crystal  space group  system  method  remark  result
gas-phase reaction Sc(N(CH3)2)3 → Sc(N(CH3)2)2 + N(CH3)2  -  -  a collision-limit estimate on PBE0-D3(BJ) with Lindemann falloff  not checked against measurements  upper-limit log10 k (k in s⁻¹) at 300 °C with 100 Pa of N$_{2}$ as bath gas -11.6
ionizing electron–molecule collision e + P(SiH$_{3}$) → SiH$_{3}$ + P⁺ + 2e in the gas phase  -  -  PBE0-D3(BJ)//ωB97X-D3(BJ)  not checked against measurements  thermodynamic threshold (T = 0 K) 13.21 eV
zincblende indium phosphide  F$\bar{4}$3m, no. 216  interstitial O, neutral  HSE06 (partly with r²SCAN force constants) + T-matrix and Boltzmann transport  the same calculation in r2SCAN missed its lab check; rough, as an atom is too loosely held to be harmonic  k$_{L}$ (300 K, defect conc. 1e17 cm⁻³) 71.4 W m-1 K-1; κ$_{lat}$(300 K) at a defect concentration of 1×10¹⁸ cm⁻³ 68.4 W m-1 K-1; lattice thermal conductivity κ$_{l}$ (300 K, 1e19 defects/cm³) 53.1 W m-1 K-1; lattice thermal conductivity κ$_{L}$ (300 K, 1e20 defects/cm³) 26.4 W m-1 K-1; κ$_{L}$ at 300 K with 1 × 10²¹ defects/cm³ 11.0 W m-1 K-1
second transition state in the aqueous cleavage of the Si-N bond of Si(OH)3-NHSiH3 (a cluster model of silicon nitride) by water (helped by ethylenediamine)  -  3 further explicit waters, etchant at 1 mol/L, associative path; at this point: H transfer  B3LYP-D4/C-PCM  -  d(Si–N) for the bond to the leaving group 1.939 Å; absolute value of the imaginary frequency 1070 cm^-1
3C-silicon carbide  -  interstitial Cr  HSE06  a lower state may be missing; a charge may not be stable; a further charge may be stable; this method missed its lab check  max. stable charge state q 3 e
C substituting for N in a TiN(001)/monoclinic HfO$_{2}$(010)/TiN(001) stack  -  in the electrode's outer plane at interface 1, at a site bonded to 5 Ti, 9.4×10¹³ per cm²  HSE06  one site in one model; not checked against measurements  formation energy at the electrode Fermi level, referenced to graphite and molecular N$_{2}$ 1.89 eV
amorphous InGaZnO4 of low density (5.24 g/cm³)  -  Zn atom (bonded to 4 O at 1.87 to 2.23 Å), defect-free, quenched sample 7  r²SCAN  such values missed their lab check; a learned potential made the glass  ⁶⁷Zn C_Q -31.6 MHz; asymmetry parameter of the nuclear quadrupole interaction 0.86
a-Ga-Zn-O (Ga:Zn = 5:1) containing an O_i defect  -  at a site where it rests at charge 0 as a peroxide ion, with O bonded to Ga at 1.89 Å, and O bonded to Ga at 1.93 Å, Ga at 1.96 Å, Fermi level at the conduction band minimum, against ½O2  DD-PBE0  a learned potential made the glass; not checked against measurements, and a related check on crystals missed; a single hole may be bound too weakly; one site in one model  formation energy in charge state -1 -0.34 eV
hydroxylated α-Al$_{2}$O$_{3}$ substrate, (0001) face, bridging OH site density 15.3 nm⁻²  -  reaction O-H* + SiMe3(NHSiMe3) → O-SiMe3* + SiMe3(NH2) (first ligand exchange), 1.37 nm² cell  r²SCAN+rVV10  not checked against measurements  pre-reaction adsorption energy, negative when bound -0.79 eV; reaction energy ΔE, separated reactants → separated products -0.27 eV; energy of reaction from isolated reactants to isolated products, at the best site identified -0.41 eV; energy of the adsorbed products relative to the separated reactants, before desorption -0.97 eV; energy required to desorb the gaseous product 0.69 eV
Ru(0001) (clean surface)  -  reaction [C4H9S]* + HfCp2Cl2 → Cl* + [C4H9S]Hf(C5H5)2Cl (HfCp2Cl2 = dichlorobis(cyclopentadienyl)hafnium) at a full inhibitor layer of butanethiol (bound by BuSH → C4H9S* + ½ H2; 5.7 per nm²), less one molecule per cell,, 1.57 nm² cell  r²SCAN+rVV10  not checked against measurements  overall reaction energy, separated reactants to separated products 1.24 eV
molybdenum (Mo)  Im$\bar{3}$m, no. 229  C diffusing interstitially, at the highest saddle for diffusion in three dimensions, C next to 4 Mo  r²SCAN  -  lower local-mode energy ħω_⊥ of carbon transverse to the path (frozen host) 81 meV; higher vibrational energy ħω of C perpendicular to the migration path (host atoms fixed) 81 meV
Al,Ti-codoped polar orthorhombic (Pca2_1) HfO$_{2}$ with Al on 6.25% and Ti on 3.12% of the cation sites and compensating vacancies on 1.56% of the O sites  -  stress-free, one quasi-random Hf29Al2TiO63 cell, lowest unconstrained path found for polarization reversal in 32 formula units  r²SCAN  not checked against measurements; the saddle is unconfirmed  energy barrier for polarization reversal 30.4 meV per formula unit
a-SiO$_{2}$ with an OH site density of 4.1 sites/nm²  -  bis(cyclopentadienyl)cobalt adsorbed on a full inhibitor layer of bis(dimethylamino)dimethylsilane (bound by SiMe2(NMe2)2 + H* → SiC4H12N* + C2H7N; 2.1 per nm²), 1.45 nm² cell, gas at 10 Pa  transition-state theory on r²SCAN+rVV10  not checked against measurements; one patch of a glass that a learned potential made; the slab has a lower form; with estimated vibrations  base-10 logarithm of the equilibrium fractional coverage of the intact adsorbate at 250 °C, without reactions -6.1
a-HfO$_{2}$ with an OH site density of 6.7 sites/nm²  -  reaction [C2H3O2]* + Hf(OtBu)4 → OtBu* + [C2H3O2]Hf(OtBu)3* (Hf(OtBu)4 = tetrakis(tert-butoxo)hafnium) at a full inhibitor layer of acetic acid (bound by AcOH + OH* → C2H3O2* + H2O; 6.7 per nm²), less one molecule per cell,, 1.19 nm² cell  r²SCAN+rVV10  not checked against measurements; one patch of a glass that a learned potential made; other bonds change too  E(adsorbed products) − E(separated reactants) -0.78 eV
cubic aluminum antimonide  -  interstitial Ni  HSE06  a lower state may be missing; this method missed its lab check  max. stable charge state q 1 e
Ag at the Σ17 (410)[001] symmetric tilt grain boundary in fcc Cu  -  one solute atom per 0.79 nm²  r²SCAN  only its sign was checked against measurements  Rice-Wang ΔW$_{sep}$ per solute, no solute migration to a better surface site after cleavage (< 0 embrittling) 0.15 eV; areal change in separation energy caused by the solute, with no solute rearrangement to other sites on the fracture surface 0.03 J/m^2
amorphous In-Ga-Zn oxide (In:Ga:Zn = 1:4:1)  -  O atom (bonded to 1 In and 2 Ga; 3.71 Å from the defect) at interstitial H (charge -1; as H on metal; nearest metals Ga at 1.6 Å, Zn at 2.5 Å, Ga at 2.7 Å, In at 2.9 Å and In at 3.3 Å)  r²SCAN  not checked against measurements; a learned potential made the glass; usually not the lowest form at this charge; without the cell's charged background, about 0.2 eV higher per unit of positive charge; with the core hole its sign may differ  initial-state O 1s core-level shift (CLS) from the mean O binding energy in the defect-free film 0.32 eV; initial-state ΔBE(O 1s) vs. the same atom without the defect 0.07 eV
AlN(10$\bar{1}$0) passivated with one NH$_{2}$ group per top-layer Al and one H atom per top-layer N  -  reaction N-H* + GaMe3 → N-GaMe2* + CH4 (first ligand exchange), 0.93 nm² cell  RPBE//r²SCAN+rVV10  r2SCAN+rVV10 missed its lab check on barriers; includes a rearrangement after desorption  overall energy barrier including desorption (largest rise from any state to a subsequent one) 1.47 eV
beta-Ga2O3  C2/m  C on O's site, on the O site with 3 Ga neighbours at a mean 1.87 Å, net spin 1 μB at charge +5 and 0 μB at charge +4  DD-r²SCAN  it has rearranged away from the named sites; the same atoms are lower as another defect; an unsure charge correction; such values missed their lab check  vertical emission energy for radiative electron capture at charge state +5 1.81 eV
unimolecular decomposition Ga(NH$_{2}$)$_{3}$⁻ → NH$_{2}$ + Ga(NH$_{2}$)$_{2}$⁻ in vacuum  -  -  ωB97M-V//ωB97X-D3(BJ)  not checked against measurements; the ion is at best metastable  reaction energy for dissociation at 0 K 2.07 eV
the reaction SiBr3N(CH3)2* → N(CH3)2* + SiBr3* on Si-terminated TaSi2(10-12)  -  -  rev-vdW-DF2  this method missed its lab check  activation energy (E$_{a}$) relative to the adsorbed reactant state 1.00 eV; E$_{TS}$ − E(gas-phase reactant) 0.21 eV
the aqueous equilibrium [Al(H2O)6]³⁺ + C2H4O7P2⁴⁻ ⇌ [Al(C2H5O7P2)(OH)(H2O)3]⁻ + 2 H2O  -  ligand, in any protonation state: 1-hydroxyethane-1,1-diphosphonate  PBE0-D3(BJ)/SMD//B3LYP-D4 with no outer waters  the same calculation in ωB97M-V/SMD missed its lab check; the method's mean absolute error on like measurements is 8.8 log units  log K for binding at 25 °C 51.5
Au$_{4}$Al  P2$_{1}$3, no. 198  r2SCAN structure  HSE06  -  ρ₀λ figure of merit in the constant-mean-free-path approximation 21.8 ×10⁻¹⁶ Ω m²
clean monoclinic ZrO$_{2}$($\bar{1}$11) surface  -  surface Zr atom (bonded to 6 O, and to O of the adsorbate; 1.3 Å below the adsorbate-free surface's top heavy atom) beside intact adsorbed MeOH, coverage 0.75 per nm²  PBEsol ΔSCF on r²SCAN+rVV10 geometries  its lab check passed, but had no case like this; its calibration, in a metal, may not carry over; less sure for a transition metal in a compound  Zr 3d5/2 XPS binding energy referred to the vacuum level of the surface before adsorption and calibrated to a single measured peak 186.47 eV